DFT results

compound	space group	case	functional	remark	result
Si2(CN2)N2	Aea2	O on N's site, site 8b at 0.03 0.09 0.06	r²SCAN with HSE06 band edges	-	unpaired electrons (charge +1) 0.00; unpaired electrons (charge 0) 1; unpaired electrons (charge -1) 0.00
V₂MnRu	P4/mmm, #123	(102) surface, terminated by V₂MnRu over V₂MnRu	DFT (r2SCAN)	-	moment within spheres of topmost atoms (V) 1.92 μB; moment within spheres of topmost atoms (Mn) 3.48 μB; moment within spheres of topmost atoms (Ru) 0.73 μB
Fe₃N	C222₁, #20	neutral Fe vacancy defect, site 4a at 0.16 0 0, Fe-rich	DFT (r2SCAN)	-	unrelaxed formation energy 1.01 eV; change of net moment 2.9 μB
2H-MoS₂	-	Mo vacancy defect	hybrid DFT (HSE06)	v_Mo(-3) may not be converged	transition level above valence band (-2/-3) 1.42 eV; transition level below conduction band (-2/-3) 0.02 eV